With r²SCAN+rVV10 with HSE06 band edges, we obtain for Ru on W's site in 2H-WS2 (P63/mmc) a highest stable charge of 1 e. Calculations on the point defect C_O in tetragonal ZrO2 with r²SCAN with HSE06 band edges (remark: a further charge may be stable) yield a highest stable charge of 6 e and a lowest stable charge of -2 e.